Calculated properties

TaCl5 adsorbed on α-cristobalite SiO2(101) with 2.4 OSiMe3 and 2.4 OH per nm², coverage 0.61 per nm², intact by rev-vdW-DF2//r²SCAN+rVV10 (remark: not checked against measurements; distant slab atoms move, so it may depend on the cell's size; one of several forms of this termination) -> adsorption energy (negative if bound) -0.63 eV